{"formula": "trigonal potassium sulphite", "sg": "P-3m1, #164", "xc": "DFT-r2SCAN", "me* (∥ ab) [mₑ]": 2.4, "electron effective mass along the c axis [mₑ]": 2.2}
{"formula": "tetragonal FeAuI4", "sg": "I-4, #82", "xc": "r²SCAN+U+rVV10", "me* (∥ ab) [mₑ]": 3.9, "electron effective mass along the c axis [mₑ]": 24}
{"formula": "TlCu2ICl2", "sg": "P21/m", "xc": "r²SCAN+rVV10", "electron effective mass along a direction 3° from [10−1] [mₑ]": 0.37, "conduction-band effective mass along b [mₑ]": 0.47, "electron effective mass along a direction 3° from [101] [mₑ]": 0.65}
{"formula": "ZnGeAsP", "sg": "Cc", "xc": "DFT-r2SCAN", "electron effective mass at 14° from the normal to the bc plane [mₑ]": 0.17, "conduction-band effective mass along b [mₑ]": 0.20, "electron effective mass at 14° from the c axis [mₑ]": 0.42}
{"formula": "orthorhombic BaVOF4", "sg": "Pca2_1, #29", "xc": "r²SCAN+U", "electron effective mass along the c axis [mₑ]": 1.9}
{"formula": "orthorhombic MgCdTe2", "sg": "Pmn2_1, #31", "xc": "r²SCAN+rVV10", "me* along a [mₑ]": 0.16, "electron effective mass along the c axis [mₑ]": 0.18, "conduction-band effective mass along b [mₑ]": 0.18}
{"formula": "orthorhombic GdBiCr2O8", "sg": "Imm2, #44", "xc": "r²SCAN+U", "electron effective mass along the c axis [mₑ]": 1.8, "me* along a [mₑ]": 3.4, "conduction-band effective mass along b [mₑ]": 4.9}
{"formula": "monoclinic CaBi2O5", "sg": "C2/c, #15", "xc": "DFT-r2SCAN", "electron effective mass at 7° from the normal to the bc plane [mₑ]": 1.8, "conduction-band effective mass along b [mₑ]": 2.3, "electron effective mass at 7° from the c axis [mₑ]": 4.5}
{"formula": "tetragonal Sr2YFe3O8", "sg": "P4/mmm, #123", "xc": "r²SCAN+U", "me* (∥ ab) [mₑ]": 2.3, "electron effective mass along the c axis [mₑ]": 36}
{"formula": "monoclinic magnesium amidoborane monoammoniate", "sg": "P2_1/c, #14", "xc": "r²SCAN+rVV10", "electron effective mass along a direction 16° from the reciprocal axis c* [mₑ]": 0.82, "conduction-band effective mass along b [mₑ]": 1.6, "effective electron mass at 16° to the a direction [mₑ]": 4.5}
{"formula": "orthorhombic nickel(III) phosphate", "sg": "Pna2_1, #33", "xc": "r²SCAN+U", "electron effective mass along the c axis [mₑ]": 16, "conduction-band effective mass along b [mₑ]": 39}
{"formula": "monoclinic K2UO2Br4", "sg": "C2/m, #12", "xc": "r²SCAN+rVV10", "conduction-band effective mass along b [mₑ]": 49}